Simulation summary

ZnNi5 [P-62m] | MS-PBEl | magnetization M 0.41 μ_B/atom
YAlO3 [Pnma], +3% biaxial strain in the (100) plane, other dimensions held | DD-PBE0 | computed lowest direct band-gap energy E_dir 7.720 eV
Rb2TeO2F4 [I4/m] | DFT-r2SCAN (remark: doubtful: two programs disagree under PBEsol) | optical extinction coefficient at a wavelength of 193 nm 0.132
TiIr3Ga2 [P4/mmm], P = 5 GPa | r2SCAN-L | V/N 14.1 Å³ per atom
Sr2SnI6 [R-3m] | r2SCAN+rVV10 | a-axis length 4.665 Å | lattice constant c 63.02 Å | density 4.427 g cm⁻³ | mean nearest-neighbor separation 3.253 Å
CsNa5As2 [Immm] | MACE-MPA-0 (machine-learned potential) | formation energy -0.37 eV/atom
Co5Al6 [Immm] | DFT-PBEsol | formation energy -0.56 eV/atom
Cu3Sn4 [P-3m1] | DFT-PBEsol | average DOS within approximately ±0.2 eV of the Fermi level 0.339 states/eV per atom
K2CuAuBr6 [I4/mmm], on the lattice of K2CuAuCl6 | DFT-r2SCAN | average DOS within approximately ±0.2 eV of the Fermi level 0.154 states/eV per atom
SrCa2Pd9 [R-3m] | MACE-MPA-0 (machine-learned potential) (remark: without LO-TO splitting) | highest-frequency Γ mode without LO–TO splitting 221 cm^-1
silver gallium telluride [I-42d], P = 0.5 GPa | WC | computed energy gap 0.36 eV [experiment: AgGaTe2 (chalcopyrite, I-42d) at ambient pressure: band gap 1.32 eV (298 K, direct)]
Ti3NbMn4 [Pmmm] | DFT-PBEsol | average DOS within approximately ±0.2 eV of the Fermi level 0.911 states/eV per atom
Y6Cu6InGe2 [C2/m], at 15 GPa | BEEF-vdW | average DOS within approximately ±0.4 eV of the Fermi level 0.621 states/eV per atom
Ag2ScAlSTe3 [P1] | MACE-MPA-0 (machine-learned potential) | lowest zone-center optical phonon frequency (negative if imaginary) 24.18 cm^-1
Mg6Te5Se [C2/m], under +1.2% shear between [001] and [010] | DFT-PBEsol (remark: doubtful) | CBM effective mass 0.22 m_e
Sc3Sn [Pm-3m] | DFT-r2SCAN | average DOS within approximately ±0.2 eV of the Fermi level 2.036 states/eV per atom | average Fermi velocity 1.929 10⁵ m/s